DFT results

orthorhombic TiZrGe₂Si₂ (F222) by LDA (VWN) => density of states within about 0.2 eV of the Fermi energy 0.372 states/eV per atom
orthorhombic Cs₂Pb₂Cl₅Br (Amm2) by PBEsol => mean atomic volume 35 Å^3/atom
hexagonal MnCuGa (P6₃/mmc), under biaxial strain of +2.4% in the (11-20) plane by WC => net spin moment 1.1 μB/atom
tetragonal CsRb₃Ca₄As₂Sb₂ (I4mm) by PBEsol => ΔEf -0.8 eV atom⁻¹